At the r²SCAN+rVV10 level, the reaction Si-H* + SiMe3(OEt) → Si-SiMe3* + EtOH (ligand exchange on a hydrogen-ended surface) on 2×1-reconstructed Si(100) with each dimer atom terminated by one H (1.18 nm² cell) (remark: not checked against measurements) shows a reactant adsorption energy (negative if bound) of -0.38 eV, a reaction energy ΔE, separated reactants → separated products of 0.70 eV, an energy change from separated reactants to products still adsorbed on the surface of 0.34 eV and a desorption energy of the gas-phase product of 0.36 eV.

According to r²SCAN+rVV10, the reaction O-InMe2* + H → O-InMe(CH2)* + H2 (hydrogen abstraction by a radical; following O-H* + InMe3 → O-InMe2* + CH4; the grafted In is bonded to one O and one OH of the surface) on α-cristobalite SiO2(101) with 4.9 single silanols per nm² (1.63 nm² cell) (remark: not checked against measurements; no other adsorption site was searched) has an E$_{ads}$ before reaction (negative = bound) of -0.02 eV.